Simulation summary

amorphous In-Ga oxide (In:Ga = 1:1), In atom (with a share of the trapped electrons; neighbours O at 2.10, 2.17, 2.31 and 2.37 Å; nearest metal In at 2.78 Å; 2.68 Å from the defect) at interstitial H (charge -1; as a hydroxyl; nearest metals Ga at 2.5 Å, In at 2.7 Å, Ga at 2.8 Å, In at 3.1 Å and Ga at 3.3 Å); HSE06 ΔSCF on r2SCAN geometries (remark: not checked against measurements; a learned potential made the glass; it may ionize in a larger cell; metals trap two of the electrons, and in HSE06 such forms are almost never as stable as charge +1; includes a lasting rearrangement of the glass; without the cell's charged background, about 0.2 eV higher per unit of positive charge); core-level In 3d binding-energy shift (relative to its element's mean in the defect-free film): -0.81 eV